Computed values

[DFT-r2SCAN] FeRuGa₆ in #31: theoretical E_g = 0.5 eV
[DFT (LDA)] As2Se3 in P-3m1: theoretical lowest direct band-gap energy E_dir = 0.286 eV; vs experimental value: As2Se3 (phase not stated): smallest direct gap = 2.0 eV (single crystal, 300 K, optical absorption)